According to DFT (LDA), P substituting for C (site 6 of 6) in TiSiC2 (P3m1) (1 in 24) (remark: doubtful: the moment doesn't fit the electron count, so bands are partly filled on this k-mesh) has a net μ_spin per cell of 0.554 μ_B and a largest atomic spin magnetic moment of 0.065 μ_B. According to HSE06@PBE, CdZnMg5Se7 (No. 44) has a theoretical largest gap near EF of 1.078 eV and a theoretical energy gap between occupied and unoccupied states of 1.078 eV. According to r2SCAN+rVV10, the F_H defect in delta-TiH2 (No. 225) (1 in 16) has a DOS within ~0.4 eV of EF of 0.535 states/eV per atom. According to r2SCAN+rVV10, Y2Re4SiGeC2 (Amm2) has a theoretical band gap of 0.0 eV.